DFT results

rhombohedral Br6 Ni1 Sn1 [R3] / LDA (remark: doubtful: it includes the strain energy of another functional's geometry) / formation energy from the elements: -0.82 eV atom⁻¹
tetragonal Ruddlesden-Popper Sr3Hf2O7 [I4/mmm], +0.8% equibiaxial strain in (001) / PBE / effective mass of electrons: 0.52 mₑ
hexagonal As2 Cd3 In1 P1 [P-6m2] / PET-OMat-S (machine-learned potential) / lowest optical phonon frequency at Γ (imaginary shown as negative): -50.88 1/cm
hexagonal ordered W0.5Mo0.5Te2 [P-6m2], -0.8% equibiaxial strain in (0001) / rev-vdW-DF2 / E(ε) − E(0): 1.632 meV per atom / mean in-plane stress (negative in compression): -1.248 GPa
cubic Br6 Cs2 Pb1 Sn1 [Fm-3m], +1.6% strain along the [001] axis, no transverse cell relaxation / HSE06@PBE / calculated minimum direct band gap: 1.504 eV
Fe2CoMn2 [I4mm] / PET-OMat-S (machine-learned potential) / bulk modulus B0: 155 GPa
ZrPtS4 [P2/m], +1.6% biaxial strain in the (100) plane, other dimensions held / r²SCAN+D3(BJ)-ATM / calculated minimum direct band gap: 1.181 eV
tetragonal Cu2 Ga1 In1 Se4 [I-4], +2.4% equibiaxial strain in (001) / PBEsol / out-of-plane strain ε⊥ for the (001) orientation: -3.083 %
rhombohedral Mg5 O7 Zn2 [R-3m], uniaxial strain ∥ [11-20]: -0.75% / optB88-vdW / effective mass of electrons: 0.34 mₑ
hexagonal ordered Cd0.5Zn0.5S [P-6m2], Amm2 starting geometry / PET-OMat-S (machine-learned potential) / formation energy from the elements: -0.54 eV atom⁻¹
B2NP [P3m1], -1% biaxial strain in the (11-20) plane / PET-MAD-S 1.6 (machine-learned potential) / cell volume per atom: 8.7 A^3/atom
SrPbTi2O6 [P4/mmm], -2% biaxial strain in the (001) plane / r2SCAN / calculated E_gap: 2.20 eV; vs measured: Pb0.5Sr0.5TiO3 (alloy): optical gap = 3.55 eV (film)